{"compound": "4H-SiC", "space_group": "P63mc", "system": "vacancy of Si next to interstitial O, 4H polytype, charge -1, spin 1/2, on the hexagonal site of Si, about Cs symmetry", "method": "r2SCAN on HSE06 geometries", "total net spin on carbon atoms [electrons]": 0.90, "total net spin on oxygen atoms [electrons]": 0.05, "total net spin on silicon atoms [electrons]": 0.05}
{"compound": "carbon", "space_group": "Fd-3m", "system": "point defect Ti_{C}, charge state -1, S = 1/2, approximately D_2d symmetry", "method": "DD-PBE0 on HSE06 geometries", "total net spin on carbon atoms [electrons]": 0.29, "total net spin on titanium atoms [electrons]": 0.71}
{"compound": "quartz (silica)", "space_group": "P3221", "system": "point defect C_{i}, -1 charge state, S = 1/2, symmetry close to C1", "method": "r2SCAN on HSE06 geometries", "total net spin on carbon atoms [electrons]": 0.61, "total net spin on oxygen atoms [electrons]": 0.30, "total net spin on silicon atoms [electrons]": 0.08}
{"compound": "β-Si3N4", "space_group": "P63/m", "system": "C on N's site next to C on Si's site, charge 0, spin 1/2, on the N site with 3 Si at a mean 1.73 Å, about Cs symmetry", "method": "PBEsol on HSE06 geometries", "total net spin on carbon atoms [electrons]": 0.68, "total net spin on nitrogen atoms [electrons]": 0.27, "total net spin on silicon atoms [electrons]": 0.06}